First-principles data

Within rev-vdW-DF2, SiH3SiHSiH3 adsorbed on Si-terminated C54-TiSi2(111) precovered with 1.7 C6H6 per nm² (1.82 nm² cell) (remark: this method missed its lab check on clean surfaces; an adsorbate has partly split; the clean surface's cell may differ in width) is found to have a change in adsorption energy from the clean surface (positive if weaker) of -0.08 eV.
Vacancy-mediated Ge diffusion in tetragonal Ir1 O2 (space group P42/mnm) (substitutional on the Ir site, paired with an Ir vacancy, chemical potentials limited by the elemental phases or spontaneous vacancy formation, competing compounds neglected) was studied in RPBE on r²SCAN geometries (remark: the same calculation in r2SCAN missed its lab check; diffusion in real samples may be far faster), where its activation energy of diffusion with equilibrium vacancies (Ir-rich) equals 6.30 eV and its activation energy of diffusion with equilibrium vacancies (O-rich) equals 4.47 eV.
γ-InSe (R3m) with Br on 2% of the Se sites (3.4×10²⁰ cm⁻³) (bulk layered crystal, periodic array of neutral dopants, site beside 3 In (in its layer's upper half, along z), at the undoped r2SCAN+rVV10 lattice, site symmetry 3m, no spin-orbit coupling) was studied in TASK on r²SCAN+rVV10 geometries (remark: not checked against measurements; another form is close in energy, and other methods may prefer it), where its band velocity relative to the undoped band's (corrected for the array's band folding, at the Fermi surface) equals 0.94, its spectral weight kept by the unfolded band (at the Fermi surface) equals 85 %, its share of the band on Br (at the Fermi surface) equals 3.0 % and its share of the band on the replaced atom before doping (at the Fermi surface) equals 0.7 %.
A C atom (bonded to H, 2 C and Ru; one of 10 alike) of intact adsorbed RuCp2 on amorphous HfO2 bearing 6.7 fluorine atoms per square nanometer (surface coverage 0.84 nm⁻²) was studied in HSE06 ΔSCF on r²SCAN+rVV10 geometries (remark: its lab check passed, but had no case like this; one small patch, and a learned potential made the glass; the surface is metastable, as it has a lower form), where its core-level C 1s binding energy (from the vacuum level of the adsorbate-free surface, calibrated to one measured line) equals 290.61 eV.
The V_P defect in Ga1 P1 (total spin moment of 0 μB in the +1 charge state and 1 μB in the 0 charge state) was studied in HSE (remark: one charge is never the lowest (negative U); such values missed their lab check), where its relaxation energy (charge +1, from the geometry of charge 0) equals 0.48 eV, its Huang Rhys factor (charge +1, from the geometry of charge 0) equals 37, its effective phonon energy (charge +1, along the +1/0 configuration coordinate) equals 12 meV, its relaxation energy (charge 0, from the geometry of charge +1) equals 0.36 eV, its Huang Rhys factor (charge 0, from the geometry of charge +1) equals 31 and its effective phonon energy (charge 0, along the +1/0 configuration coordinate) equals 11 meV.
Sb on Al's site at the Sb core of the 90° Shockley partial in AlSb (space group F-43m) (Burgers vector 1/6⟨112⟩, line along ⟨110⟩, glide plane (111), core structure: glide set, with the double-period reconstruction, one defect per 17.5 Å of line) was studied in r²SCAN (remark: this method missed its lab check in Si; includes the potential of a charged line, which depends on the cell), where its binding energy to the dislocation (positive if they attract, Fermi level at mid-gap, charge -2 at the core and +1 in the bulk) equals 1.61 eV, its binding energy to the dislocation (positive if they attract, charge -1) equals 2.15 eV and its binding energy to the dislocation (positive if they attract, charge -2) equals 3.12 eV.
Li at the Σ5 symmetric tilt grain boundary with [001] tilt axis and (310) GB plane in bcc Mo (1 solute atom per 0.78 nm²) was studied in r²SCAN (remark: only its sign was checked against measurements), where its Rice-Wang change in the work of separation per solute atom (negative if embrittling) (solute at its most stable site on either fracture surface) equals -1.91 eV and its change in the work of separation per area (solute at its most stable site on either fracture surface) equals -0.39 J/m².
The Br_C defect in 3C-SiC (charge state +1, free-carrier scattering neglected, defect concentration 1 × 10²⁰ cm⁻³) was studied in HSE06 (partly with r²SCAN force constants) + T-matrix and Boltzmann transport (remark: the same calculation in r2SCAN missed its lab check on dopants that give free carriers; the defect's scattering is probably a little low; may not be converged in the phonon mesh; from a small supercell, whose images affect the defect strongly), where its lattice thermal conductivity at 300 K (free paths limited by boundaries to 20 nm) equals 29.5 W/(m K), its lattice thermal conductivity at 300 K (free paths limited by boundaries to 100 nm) equals 61.6 W/(m K) and its lattice thermal conductivity at 300 K (free paths limited by boundaries to 1000 nm) equals 96.1 W/(m K).
Within r²SCAN+rVV10, the ligand transfer F* + BBr3 → Br* + BFBr2, which hands Br to a top Ga atom (originally bonded to 5 F) on GaF3(01-12) at its fivefold site (2.01 nm² cell) (remark: not checked against measurements) is found to have an adsorption energy before reaction (negative if bound) of -1.30 eV, a reaction energy (from the separated reactants to the separated products) of -0.89 eV, a reaction energy (from the separated reactants to the adsorbed products, before desorption) of -1.29 eV and a desorption energy of the gaseous product of 0.40 eV.
TaBr5 adsorbed on Al-terminated Al3Ta(110) precovered with 3.6 CH3CH(CH2)CH3 per nm² (1.4 nm² cell) was studied in r²SCAN+rVV10//rev-vdW-DF2 (remark: the same calculation in rev-vdW-DF2 missed its lab check on clean surfaces; it binds differently on the clean surface), where its change in adsorption energy from the clean surface (positive if weaker) equals 2.07 eV.
W on Al's site in wurtzite AlN (space group P63mc) (charge 0, spin 3/2, about Cs symmetry, nucleus: N with 3 Al at 1.86 to 1.88 Å and 1 W at 2.18 Å, 2.18 Å from the atom with the most spin) was studied in r²SCAN on HSE06 geometries (remark: the ground state is unsure), where its quadrupole coupling eQVzz/h of ¹⁴N equals 0.22 MHz and its net spin on the atom (in its Voronoi cell) equals 0.152 electrons.
Within r²SCAN, a Zn atom (bonded to 4 O at 1.85 to 2.14 Å) in InGaZnO4 (amorphous, quench rate = 3 K/ps) (quenched sample no. 6, free of defects) (remark: such values missed their lab check; a learned potential made the glass) is found to have a quadrupole coupling C_Q of ⁶⁷Zn of 33.5 MHz and a field-gradient asymmetry η of 0.32.
Within HSE, the Co_Al defect in tetragonal ordered AlSb0.5As0.5 (space group P-4m2) (atomically ordered alloy) (remark: spin-orbit coupling matters here, and is left out; less sure for a partly filled d or f shell; this method missed its lab check) is found to have a transition level above valence band (0/-1) of 0.32 eV and a transition level below conduction band (0/-1) of 1.02 eV.
Within GGA-PBEsol, the Li_Ga defect in Ga1 N1 (neutral defect with 2 unpaired electrons) (remark: from a small supercell, whose images affect the defect strongly; sensitive to a small gap between the defect's levels) is found to have an on-site force constant of Li (softest direction) of 2.6 eV/Å², an on-site force constant of Li (intermediate direction) of 3.6 eV/Å² and an on-site force constant of Li (stiffest direction) of 5.4 eV/Å².
An O atom (bonded to 2 In, 1 Ga and 1 Zn; 3.35 Å from the defect) at interstitial H (charge -1; as H on metal; nearest metals Zn at 1.7 Å, In at 1.9 Å, Zn at 2.6 Å, In at 3.2 Å and In at 3.3 Å) in amorphous indium gallium zinc oxide with an atomic ratio of In:Ga:Zn = 5:1:3 was studied in r²SCAN (remark: such values missed their lab check; a learned potential made the glass; usually not the lowest form at this charge; includes a lasting rearrangement of the glass), where its quadrupole coupling C_Q of ¹⁷O equals 3.51 MHz and its field-gradient asymmetry η equals 0.30.
Within HISS, an Al vacancy near the interface of Al2O3 on Al0.25Ga0.75N(0001) (4.1 Å into the Al0.25Ga0.75N from interface 2, the N face, (000-1), of Al0.25Ga0.75N against Al2O3, at a site bonded to 4 N, Fermi level at the VBM of Al0.25Ga0.75N, against fcc Al) (remark: one site in one model; a broken-symmetry spin state; a hybrid's energy for a metal is a doubtful reference; not checked against measurements) is found to have a formation energy (charge +1) of 8.43 eV.
Within r²SCAN+rVV10, F/1H-WSe2 (one F atom, pristine free-standing monolayer) (saddle-point configuration for penetration) is found to have a harmonic wavenumber of the guest with the sheet held still (highest mode) of 335 cm-1, a harmonic wavenumber of the guest with the sheet held still (2nd highest mode) of 324 cm-1 and a harmonic wavenumber of the guest with the sheet held still (3rd highest mode, negative if imaginary) of -227 cm-1.
Vacancy-mediated Fe diffusion in trigonal Al3 Ni2 (space group P-3m1) (substitutional on the Ni site, paired with a Ni vacancy, chemical potentials limited by the elemental phases or spontaneous vacancy formation, competing compounds neglected) was studied in PBEsol on r²SCAN geometries (remark: the same calculation in r2SCAN missed its lab check; the whole cell distorts, so it may depend on the cell's size; diffusion in real samples may be far faster), where its activation energy of diffusion with equilibrium vacancies (Ni-rich) equals 4.76 eV and its activation energy of diffusion with equilibrium vacancies (Al-rich) equals 3.21 eV.
Within PBEsol on r²SCAN geometries, an extra Sb atom in amorphous La2O3 (charge +1, Fermi level at mid-gap, mean over cells' lowest sites) (remark: not checked against measurements; a learned potential made the glass; the glass settled further in some cells; this method may prefer other sites) is found to have a solution energy (against bulk Sb) of 0.02 eV and a solution energy (against a free Sb atom) of -3.08 eV.
Within transition-state theory on r²SCAN+rVV10 with PBEsol's prefactor, a single Pt adatom at an A step (with a square microfacet) of Rh(111) (remark: this method missed its lab check on barriers; the slab's magnetism may be an artefact) is found to have a rate per path of descending the step by a hop (25 °C) of 1200 s⁻¹, a rate per path of descending the step by a hop (100 °C) of 83000 s⁻¹, a rate per path of descending the step by a hop (250 °C) of 9.9e+06 s⁻¹ and a rate per path of descending the step by a hop (400 °C) of 1.4e+08 s⁻¹.
Within RPBE on r²SCAN geometries, a vanadium interstitial defect in hexagonal B2 Nb1 (space group P6/mmm) (remark: not checked against measurements; it pushes an atom of B off its site) is found to have a solution energy (against bulk V) of 7.77 eV.
Within r²SCAN, the N_O-Mg_Al associate in corundum (Al2O3) (charge +2, C1 symmetry, local vibrational mode: the only one) (remark: its lab check passed, but had no case like this; may lie within the host's longitudinal optical band) is found to have an isotope shift of the harmonic wavenumber (¹⁵N in place of ¹⁴N at the defect's N) of -16.9 cm-1 and an isotope shift of the harmonic wavenumber (¹⁸O in place of ¹⁶O at an O 1.49 Å from the defect's N) of -11.3 cm-1.
Within r²SCAN, Hf0.5Zr0.5O2 in the polar orthorhombic Pca2_1 phase ((011)-oriented film at 0% biaxial strain, single Hf16Zr16O64 special quasirandom structure, lowest unconstrained polarization-switching path found for 32 formula units) (remark: not checked against measurements) is found to have a switching barrier of 61.1 meV per formula unit.
Within PW6B95-D3(BJ)//ωB97X-D3(BJ), the gas-phase abstraction Ir(ethylcyclopentadienyl)(CO)2 + NH2 → Ir(cyclo[C(CHCH3)CHCHCHCH])(CO)2 + NH3 (remark: the same calculation in ωB97M-V missed its lab check on activation energies) is found to have an activation enthalpy at 298 K (from separated reactants, doublet path) of 10.0 kJ/mol.